compound & theory & work of separation (WoS) [J/m^2] & shortest nearest-neighbour distance across the interface [Å] & interfacial dipole energy [eV] \\
\hline
Fm-3m Na$_2$Te (111) grown on Pnma SrCaSi (100) & r²SCAN+rVV10 & 0.891 & 3.03 & -0.198 \\
R-3c AlF$_3$ (01-12) grown on P4$_2$/nmc HfO$_2$ (100) & r²SCAN+rVV10 & 0.588 & 2.18 & -0.638 \\